CuHoIn (P-62m) | r²SCAN | nearest-neighbour bond length d(Cu–In) 2.71 angstrom | nearest-neighbour bond length d(Ho–Cu) 2.96 angstrom
Tl3Tm2BiSe6 (C2/m) | r2SCAN+rVV10 | nearest-neighbour bond length d(Tm–Se) 2.83 angstrom | nearest-neighbour bond length d(Bi–Se) 2.93 angstrom | nearest-neighbour bond length d(Tl–Se) 3.22 angstrom
TiZn₆ (R-3m) | r²SCAN | shortest Zn–Zn bond length 2.46 angstrom | nearest-neighbour bond length d(Ti–Zn) 2.72 angstrom
Na₂Zn₃(SeO₃)₄·2H₂O (C2/c) | r2SCAN+rVV10 | nearest-neighbour bond length d(H–O) 0.97 angstrom | nearest-neighbour bond length d(Se–O) 1.67 angstrom | nearest-neighbour bond length d(Zn–O) 1.98 angstrom | nearest-neighbour bond length d(Na–O) 2.31 angstrom
At₂SeSr₂ (P-3m1) | r2SCAN+rVV10 | nearest-neighbour bond length d(Sr–Se) 3.17 angstrom | nearest-neighbour bond length d(Sr–At) 3.34 angstrom
NiTe₂Ti (Cmce) | r2SCAN+rVV10 | shortest Ni–Ni bond length 2.48 angstrom | nearest-neighbour bond length d(Ni–Te) 2.52 angstrom | nearest-neighbour bond length d(Ni–Ti) 2.55 angstrom
Sr5Ca2 (C2/m) | r²SCAN | shortest Sr–Sr bond length 4.14 angstrom | shortest Ca–Ca bond length 4.15 angstrom
Sr2Ca6Pd (Fm-3m) | r²SCAN | nearest-neighbour bond length d(Ca–Pd) 2.85 angstrom | nearest-neighbour bond length d(Sr–Ca) 4.06 angstrom
Ba₂BiSbZn (Cmc2₁) | r2SCAN+rVV10 | nearest-neighbour bond length d(Zn–Bi) 2.87 angstrom | nearest-neighbour bond length d(Zn–Sb) 2.93 angstrom | nearest-neighbour bond length d(Ba–Bi) 3.40 angstrom
TaIr3Ga2 (P4/mmm) | r²SCAN | nearest-neighbour bond length d(Ir–Ga) 2.60 angstrom | nearest-neighbour bond length d(Ta–Ir) 2.81 angstrom
Co₄Cu₃O₁₂Zn (Im-3) | r2SCAN+U | nearest-neighbour bond length d(Cu–O) 1.84 angstrom | nearest-neighbour bond length d(Co–O) 1.88 angstrom | nearest-neighbour bond length d(Zn–O) 2.47 angstrom
NiPt₄Sc₅ (P4/mmm) | r²SCAN | nearest-neighbour bond length d(Sc–Ni) 2.77 angstrom | nearest-neighbour bond length d(Sc–Pt) 2.83 angstrom